Calculated properties

Task: estimate the r²SCAN+rVV10 result for a free-standing Hf0.5Zr0.5O2 slab (parent phase: tetragonal P42/nmc, orientation: (101), cation layers: 5) (indices based on a 3.6 × 3.6 × 5.2 Å unit cell, layered Hf/Zr ordering, 3 adsorbed NH3 per face, 45 Å² surface cell) (remark: not checked against measurements; it may have no barrier to the lower form; sensitive to the arrangement of H; only metastable).
Answer: bulk-referenced out-of-plane strain between cation planes 2 and 3 (labeled from the higher-vacuum-level side) 0.6 %, bulk-referenced out-of-plane strain between cation planes 3 and 4 (labeled from the higher-vacuum-level side) 0.3 % and bulk-referenced out-of-plane strain between cation planes 4 and 5 (labeled from the higher-vacuum-level side) 0.3 %